Computed values

Compound  Symmetry  Case  Method  Remark  Result  experiment
Mg5LaY4  P4/mmm  -1% uniaxial strain along [100]  GGA-PBE  -  unit cell dimension c 19.39 Å; ρ 3.639 g/cm^3; average nearest-neighbor distance 3.302 Å; shortest center-to-vertex distance in the La coordination polyhedron 3.434 Å; maximum distance from La to its first-shell neighbors 4.010 Å; average Poisson strain 0.418 %  -
CaFe2PAs  I4mm, no. 107  -3% uniaxial strain along [100]  GGA-PBEsol  -  unit cell dimension c 10.14 Å; ρ 5.782 g/cm^3; average nearest-neighbor distance 2.362 Å; shortest center-to-vertex distance in the P coordination polyhedron 2.156 Å; maximum distance from P to its first-shell neighbors 2.186 Å; average Poisson strain 1.077 %  -
K4ZnBiAs  R3m  +1% biaxial strain in the (10-10) plane  GGA-PBE  -  unit cell dimension c 28.70 Å; ρ 2.828 g/cm^3; average nearest-neighbor distance 3.053 Å; shortest center-to-vertex distance in the As coordination polyhedron 2.321 Å; maximum distance from As to its first-shell neighbors 2.321 Å; out-of-plane strain ε_⊥ for the (10-10) orientation -0.543 %  -
gallium aluminum arsenide (Ga2AlAs3)  P3m1, no. 156  -1.6% biaxial strain in the (10-10) plane  GGA-PBE  -  unit cell dimension c 9.808 Å; ρ 4.643 g/cm^3; average nearest-neighbor distance 2.465 Å; shortest center-to-vertex distance in the Ga coordination polyhedron 2.466 Å; maximum distance from Ga to its first-shell neighbors 2.492 Å; out-of-plane strain ε_⊥ for the (10-10) orientation 0.989 %  -
Ba2OTe  R-3m, no. 166  -0.75% biaxial strain in the (11-20) plane  GGA-PBE  -  unit cell dimension c 22.32 Å; ρ 5.584 g/cm^3; average nearest-neighbor distance 2.997 Å; shortest center-to-vertex distance in the Te coordination polyhedron 3.387 Å; maximum distance from Te to its first-shell neighbors 3.411 Å; out-of-plane strain ε_⊥ for the (11-20) orientation 1.238 %  -
α-Si3N4  P31c  -1.5% biaxial strain in the (10-10) plane  GGA-PBEsol  -  unit cell dimension c 5.549 Å; ρ 3.227 g/cm^3; average nearest-neighbor distance 1.720 Å; shortest center-to-vertex distance in the Si coordination polyhedron 1.710 Å; maximum distance from Si to its first-shell neighbors 1.744 Å; out-of-plane strain ε_⊥ for the (10-10) orientation 1.012 %  unstrained Si3N4 (α, P31c): c = 5.617 Å (X-ray diffraction), density 3.2 g/cm³ (ceramic, hot pressed)
Ti2Pt2SiGe  P-4m2  -2.4% uniaxial strain along [100]  GGA-PBEsol  -  unit cell dimension c 5.970 Å; ρ 9.662 g/cm^3; average nearest-neighbor distance 2.522 Å; shortest center-to-vertex distance in the Pt coordination polyhedron 2.504 Å; maximum distance from Pt to its first-shell neighbors 2.574 Å; average Poisson strain 0.810 %  -
MnFe2Al intermetallic  I4/mmm, no. 139  -1% biaxial strain in the (100) plane  GGA-PBEsol  -  unit cell dimension c 5.534 Å; ρ 7.449 g/cm^3; average nearest-neighbor distance 2.398 Å; shortest center-to-vertex distance in the Mn coordination polyhedron 2.398 Å; maximum distance from Mn to its first-shell neighbors 2.425 Å; out-of-plane strain ε_⊥ for the (100) orientation 0.515 %  -
Co2NiMn  I4/mmm  -  GGA-PBE  doubtful  unit cell dimension c 7.357 Å  -
stannite-type Cu2MnSnS4  -  -0.75% uniaxial strain along [100]  GGA-PBE  -  unit cell dimension c 10.92 Å; ρ 4.304 g/cm^3; average nearest-neighbor distance 2.349 Å; shortest center-to-vertex distance in the Sn coordination polyhedron 2.479 Å; maximum distance from Sn to its first-shell neighbors 2.479 Å  unstrained Cu2MnSnS4 (tetragonal, I-42m): c = 10.844 Å, density 4.32 g/cm³ (X-ray density)
CaYPS  P4/mmm  -0.8% biaxial strain in the (100) plane  GGA-PBEsol  -  unit cell dimension c 5.597 Å; ρ 3.637 g/cm^3; average nearest-neighbor distance 2.798 Å; shortest center-to-vertex distance in the Y coordination polyhedron 2.798 Å; maximum distance from Y to its first-shell neighbors 2.799 Å; out-of-plane strain ε_⊥ for the (100) orientation 0.510 %  -
lutetium indium gallium oxide (LuIn2GaO6)  R3, no. 146  -  GGA-PBE  doubtful  unit cell dimension c 14.53 Å; ⟨d_NN⟩ (Lu site, 6-fold coordination) 2.252 Å  -
ScBN2  P3m1, no. 156  at 5 GPa  GGA-PBEsol  doubtful  unit cell dimension c 4.976 Å  -
W2SeTe3  P3m1  -  rev-vdW-DF2  doubtful  unit cell dimension c 13.86 Å  -
ordered PbS0.5Se0.5  R-3m, no. 166  +1.2% biaxial strain in the (10-10) plane  GGA-PBE  -  unit cell dimension c 21.41 Å; ρ 7.540 g/cm^3; average nearest-neighbor distance 3.038 Å; shortest center-to-vertex distance in the Se coordination polyhedron 3.103 Å; maximum distance from Se to its first-shell neighbors 3.113 Å; out-of-plane strain ε_⊥ for the (10-10) orientation -1.054 %  -
CaGa5 intermetallic  P-6m2, no. 187  -  GGA-PBEsol  doubtful  unit cell dimension c 12.72 Å  -